Calculated properties

Within BEEF-vdW, tetragonal AsNi5Si in P4/mmm, tetragonal is found to have a volume per atom of 12 A^3/atom. trigonal Br6CdSr2 in P-31m, trigonal (at 1.5 gigapascals) was studied in r2SCAN+D3(BJ) (remark: without LO-TO splitting), where its ω_max(Γ) equals 169 cm^-1. Within AM05, rock-salt ZrN in Fm-3m (+2.25% shear strain between [001] and [110]) (remark: without LO-TO splitting) is found to have an ω_max(Γ) of 496 cm^-1. Within DFT-r2SCAN, tetragonal Al4As5Ga in I-4m2, tetragonal is found to have a minimum optical phonon frequency ω_min at the Γ point (imaginary modes negative) of 70.11 cm^-1, an average lattice thermal conductivity at 300 K of 47.44 W/m-K, a lattice contribution to the thermal conductivity normal to the c axis at 300 K of 55.14 W/m-K and an average κL at 300 K (isotopically pure) of 47.87 W/m-K. monoclinic Al4As2GaN3 in C2, monoclinic (at the lattice parameters of GaAl4P2N3) was studied in HISS+SOC, where its calculated minimum direct band gap equals 2.559 eV. Within DFT-r2SCAN, monoclinic CdCu2SSe3Si in Cm, monoclinic (under uniaxial strain of -1.6% in the [100] direction) is found to have a volume per atom of 21 A^3/atom. rhombohedral C2Ti3V in R-3m, rhombohedral was studied in DFT-r2SCAN, where its volume per atom equals 13 A^3/atom. Within MS-B86bl, WC-type tantalum mononitride ((10-10) in-plane biaxial strain of +1.5%) is found to have a DOS near EF (about ±0.2 eV) of 0.029 states/eV per atom, a strain energy per atom of 11.61 meV per atom and a ⟨σ∥⟩ (tension positive) of 11.33 GPa.